Calculations on ordered Sc0.5Al0.5N (Cm) (+3% uniaxial strain along [001]) with LAK (remark: doubtful) yield an orientationally averaged effective hole mass (harmonic average) of 2.765 m0. With r2SCAN meta-GGA, we obtain for W4N3 (I4/mmm) a heat of formation of 0.04 eV per atom. Calculations on KCoO4 (I4_1/a) with GGA-PBE yield a magnetization M of 0.33 μ_B/atom. With AM05, we obtain for PbSiGe2 (P-4m2) (+1% uniaxial strain along [110]) an energy relative to the unstrained structure of 0.489 meV/atom and an axial stress under uniaxial loading (tensile positive) of 0.614 GPa.